Simulation summary

Calculations on hexagonal Mo6BaKTe6 [P-6] with PBEsol yield a ΔEf of -0.56 eV per atom.